- cubic calcium fluoride (space group No. 225), interstitial Na atom (Na_{i}): DD-RSH-CAM (remark: this charge state isn't settled) Na–F nearest-neighbour bond length for charge -1 2.20 Å